DFT results

formula & space group & theory & remark & ω$_{max}$(Γ) [cm^-1] \\
\hline
RbCdCl3 & P4/mmm & r2SCAN+rVV10 & without LO-TO splitting & 295 \\